Computed values

We ran RPBE on S on a lattice site in germanium (at the experimental lattice parameters, charge state 0, C_3v symmetry) (remark: the structure may be metastable in r2SCAN; may depend on the cell's size and k-points) and found that its interatomic distance d_S–Ge from the defect S, averaged over 3 adjacent Ge atoms is 2.403 Å.